{"compound": "LaBiO3", "space_group": "No. 148", "system": "at 2 GPa", "method": "GGA-PBEsol", "remark": "without LO-TO splitting", "highest phonon wavenumber at q = 0 (without LO–TO splitting) [1/cm]": 543}
{"compound": "TiAgZnAl", "space_group": "No. 47", "method": "HSE06", "remark": "doubtful: it relaxed to a cell whose proportions differ from the given one's by over 8%", "calculated band-gap energy [eV]": 0.0}